First-principles data

hexagonal ZrBeSi in P6_3/mmc (-3% biaxial strain in the (11-20) plane, other dimensions held) was studied in PBEsol, where its mean NN distance equals 2.296 angstrom, its smallest first-neighbour distance of zirconium equals 2.691 angstrom and its longest Zr bond length in the first coordination shell equals 2.753 angstrom.
cubic ordered Sn0.125Si0.875 in P-43m (on the lattice of GeSi7) was studied in PBEsol, where its polycrystalline longitudinal sound velocity equals 7.386 km/s, its polycrystalline shear wave velocity equals 3.990 km/s and its Debye temperature from elastic constants equals 485.6 K.